Simulation summary

compound & system & theory & remark & activation energy for reaction out of the adsorbed state from the Arrhenius equation at 400 °C [eV] & log₁₀ of the Arrhenius prefactor for the surface reaction starting from the adsorbed state, in s⁻¹, at 400 °C & decadic logarithm of the rate coefficient in s⁻¹ for reaction out of the adsorbed state at 400 °C & log10 of the reverse rate constant in s⁻¹ at 400 °C & log10 of the reactive sticking coefficient at 400 °C \\
\hline
amorphous Si3N4 with 4.3 NH2 and 4.3 NH per nm² & reaction N-H* + MoCl5 → N-MoCl4* + HCl at a full inhibitor layer of hexafluoroacetylacetone (enol) (bound by Hhfac + NH2* → C5HO2F6* + NH3; 1.7 per nm²), 1.16 nm² cell, gas at 10 Pa & transition-state theory on r2SCAN+rVV10 & not checked against measurements; its edge-sharing tetrahedra may be unusually reactive; one patch of a glass that a learned potential made; the slab has a lower form; with estimated vibrations & 1.16 & 11.5 & 2.8 & 11.0 & -9.9 \\